Simulation summary

[HSE06-D3(BJ) on r2SCAN+rVV10 geometries] a bilayer of GaSe-type Ga2SSe (S-Ga-Ga-Se from the bottom) on H-MoTe2 midway between AbA BccB and AbA CaaC stacking, sites lettered from the bottom, anions in capitals, strained to a common lattice (remark: not checked against measurements; sensitive to the layer spacing, which this method didn't relax): energy relative to AbA BccB stacking = 33.55 meV per unit cell